Calculated properties

- CoPdSi2 (space group #26): SCAN electronic DOS in a window of about ±0.2 eV centered on the Fermi energy 0.269 states/eV per atom
- SbVSe4 (space group P-6m2): SCAN electronic DOS in a window of about ±0.2 eV centered on the Fermi energy 0.312 states/eV per atom, DOS spin polarization near E_F 21.34 %, maximum atom-resolved spin moment 1.223 μB
- TaMoCo3Ni3 (space group Pm), -0.75% biaxial strain in the (001) plane: GGA-PBE electronic DOS in a window of about ±0.2 eV centered on the Fermi energy 0.690 states/eV per atom, total energy per atom referenced to zero strain 1.923 meV/atom, average in-plane normal stress (+ tensile, − compressive) -3.437 GPa
- Ge5Si2Sn (space group #156), -1% uniaxial strain along [0001]: r2SCAN+D3(BJ) electronic DOS in a window of about ±0.2 eV centered on the Fermi energy 0.054 states/eV per atom, total energy per atom referenced to zero strain 1.200 meV/atom, uniaxial stress (tension positive) -1.664 GPa
- Fe6PdPt (space group #123): GGA-PBEsol electronic DOS in a window of about ±0.2 eV centered on the Fermi energy 1.080 states/eV per atom, DOS spin polarization near E_F -56.88 %, maximum atom-resolved spin moment 2.664 μB
- PtPdNi2Ge4 (space group Pm), +2% biaxial strain in the (001) plane: r²SCAN (remark: doubtful: the average over energy may be far from the value at the Fermi level itself, and can even change the other way) electronic DOS in a window of about ±0.2 eV centered on the Fermi energy 0.274 states/eV per atom
- Ti4AlC2As (space group P-6m2): GGA-PBEsol electronic DOS in a window of about ±0.2 eV centered on the Fermi energy 0.524 states/eV per atom
- AgCu2Pd3Sn2 (space group #6), +1.6% biaxial strain in the (001) plane: DFT-LDA electronic DOS in a window of about ±0.2 eV centered on the Fermi energy 0.402 states/eV per atom
- ReS4Zr (space group #187): LDA+SOC electronic DOS in a window of about ±0.2 eV centered on the Fermi energy 0.601 states/eV per atom
- NTi (space group #216): WC electronic DOS in a window of about ±0.2 eV centered on the Fermi energy 0.427 states/eV per atom, average Fermi velocity 5.138 10⁵ m/s, VRH shear modulus G 85.18 GPa, aggregate Young's modulus Y (VRH) 225.7 GPa, relative energy (rocksalt phase = 0) 370.2 meV/atom; vs experiment: NTi (Fm-3m): shear modulus 173 GPa (Brillouin scattering), Young's modulus 450 GPa (298 K)
- C5Ta3W2 (space group #166), +5.4% shear strain between [1-100] and [11-20]: r2SCAN+rVV10 electronic DOS in a window of about ±0.2 eV centered on the Fermi energy 0.325 states/eV per atom, total energy per atom referenced to zero strain 21.64 meV/atom, shear stress 11.62 GPa
- C3MoSi2 (space group #44), -2.25% uniaxial strain along [100], other dimensions held: DFT-LDA electronic DOS in a window of about ±0.2 eV centered on the Fermi energy 0.389 states/eV per atom
- In (space group #221): r²SCAN electronic DOS in a window of about ±0.2 eV centered on the Fermi energy 0.522 states/eV per atom
- hexagonal close-packed Ta: DFT-LDA electronic DOS in a window of about ±0.2 eV centered on the Fermi energy 1.185 states/eV per atom, average Fermi velocity 5.471 10⁵ m/s
- AlCoNi (space group #216), -1.5% biaxial strain in the (001) plane: vdW-DF-C09 electronic DOS in a window of about ±0.2 eV centered on the Fermi energy 1.558 states/eV per atom, average Fermi velocity 1.628 10⁵ m/s, DOS spin polarization near E_F -65.56 %, maximum atom-resolved spin moment 0.654 μB
- HgNi6Sn (space group #166): GGA-PBEsol (remark: doubtful) electronic DOS in a window of about ±0.2 eV centered on the Fermi energy 0.834 states/eV per atom
- N5Nb2Ti2Zr (space group #160), +3% shear strain between [0001] and [1-100]: GGA-PBEsol electronic DOS in a window of about ±0.2 eV centered on the Fermi energy 0.392 states/eV per atom
- AuHgPbAs2 (space group Cm): GGA-PBEsol electronic DOS in a window of about ±0.2 eV centered on the Fermi energy 0.331 states/eV per atom
- Hf2SSe2Te (space group #156), at 1.5 GPa: optB86b-vdW electronic DOS in a window of about ±0.2 eV centered on the Fermi energy 0.210 states/eV per atom
- CdLi3 (space group #225), -0.75% uniaxial strain along [111]: GGA-PBEsol (remark: doubtful: the k-mesh, or the interpolation on it, may be too coarse) electronic DOS in a window of about ±0.2 eV centered on the Fermi energy 0.443 states/eV per atom, average Fermi velocity 7.820 10⁵ m/s
- Si4TaTi2V (space group #25), at 4 GPa: LAK electronic DOS in a window of about ±0.2 eV centered on the Fermi energy 0.476 states/eV per atom
- S4Sn2WZr (space group #187), +1.5% biaxial strain in the (0001) plane: rSCAN electronic DOS in a window of about ±0.2 eV centered on the Fermi energy 0.343 states/eV per atom
- I2Ni2OS (space group #25), +3.6% shear strain between [010] and [001]: r²SCAN electronic DOS in a window of about ±0.2 eV centered on the Fermi energy 0.505 states/eV per atom
- B6La (space group #221): GGA-PBEsol electronic DOS in a window of about ±0.2 eV centered on the Fermi energy 0.135 states/eV per atom
- CdCoO3 (space group #123), at 4 GPa: GGA-PBEsol electronic DOS in a window of about ±0.2 eV centered on the Fermi energy 0.608 states/eV per atom, DOS spin polarization near E_F -73.78 %, maximum atom-resolved spin moment 1.650 μB
- ReSe4Sn (space group #10): GGA-PBE electronic DOS in a window of about ±0.2 eV centered on the Fermi energy 0.566 states/eV per atom, DOS spin polarization near E_F 24.81 %, maximum atom-resolved spin moment 0.982 μB
- N3Nb2Ta (space group #187), +2.25% biaxial strain in the (0001) plane, other dimensions held: DFT-LDA electronic DOS in a window of about ±0.2 eV centered on the Fermi energy 0.112 states/eV per atom, total energy per atom referenced to zero strain 27.53 meV/atom, average in-plane normal stress (+ tensile, − compressive) 17.80 GPa
- Ge2NiTi (space group #31), -0.75% biaxial strain in the (001) plane: DFT-LDA electronic DOS in a window of about ±0.2 eV centered on the Fermi energy 0.398 states/eV per atom, total energy per atom referenced to zero strain 1.160 meV/atom, average in-plane normal stress (+ tensile, − compressive) -2.008 GPa
- PtTe4V (space group #10): optB88-vdW electronic DOS in a window of about ±0.2 eV centered on the Fermi energy 0.613 states/eV per atom, DOS spin polarization near E_F 48.43 %, maximum atom-resolved spin moment 1.844 μB
- AlCCrTa (space group #164): AM05 electronic DOS in a window of about ±0.2 eV centered on the Fermi energy 0.468 states/eV per atom
- MgCNi3 (space group Pm-3m): DFT-LDA electronic DOS in a window of about ±0.2 eV centered on the Fermi energy 0.849 states/eV per atom
- Ba2O6PbSn (space group #123), +1.5% biaxial strain in the (001) plane: GGA-PBE (remark: doubtful) electronic DOS in a window of about ±0.2 eV centered on the Fermi energy 0.105 states/eV per atom